Simulation summary

Compound & Space group & System & Method & Remark & Result \\
\hline
LiNbO3-type lithium tantalate & - & erbium dopant on a tantalum site (Er$_{\mathrm{Ta}}$) & DD-RSH-CAM & - & d$_{min}$(Er–O), q = +4 2.05 Å; Er dopant offset from the lattice site at q = +4 0.18 Å; d$_{min}$(Er–O), q = +3 2.08 Å; Er dopant offset from the lattice site at q = +3 0.16 Å; d$_{min}$(Er–O), q = +2 2.09 Å; Er dopant offset from the lattice site at q = +2 0.12 Å \\
tungstic oxide & P2$_1$/c & erbium dopant on a tungsten site (Er$_{\mathrm{W}}$) & DFT (r2SCAN) & this charge state isn't settled & d$_{min}$(Er–O), q = +1 2.10 Å; Er dopant offset from the lattice site at q = +1 0.20 Å; d$_{min}$(Er–O), q = 0 2.10 Å; Er dopant offset from the lattice site at q = 0 0.45 Å; d$_{min}$(Er–O), q = -3 2.11 Å; Er dopant offset from the lattice site at q = -3 0.07 Å \\